Calculated properties

α-cristobalite SiO₂(101) surface with 4.9 single silanol groups per nm², C atom (in C4H10Ga; bonded to 3 H and C; one of 2 alike) of the adsorbed product of the step O-H* + GaEt3 → O-GaEt2* + C2H6, coverage 0.61 × 10¹⁴ cm⁻² / PBEsol ΔSCF on r²SCAN+rVV10 geometries (remark: its lab check passed, but had no case like this; the product may have lower forms) / C 1s BE (vs. E_vac of the adsorbate-free surface, one-point calibration to experiment) 289.84 eV